Simulation summary

Compound; Space group; System; Method; Result
Hf4NiSi; #124; -; HSE06; density of states within about 0.4 eV of the Fermi level 0.691 states/eV per atom
Ti2Pt; I4/mmm; Ag substituting for Pt, 1 in 9; PBEsol; density of states within about 0.4 eV of the Fermi level 0.739 states/eV per atom
Pt2ScY; #11; silver substitutional on platinum (10-fold site), 1/16 substitution; PBEsol; density of states within about 0.4 eV of the Fermi level 0.541 states/eV per atom
MnFePt2Ni4; C2/m; -; r2SCAN+rVV10; "density of states within about 0.4 eV of the Fermi level 0.858 states/eV per atom; spin polarisation near the Fermi level -56.63 %; largest spin moment on one atom 3.705 μB"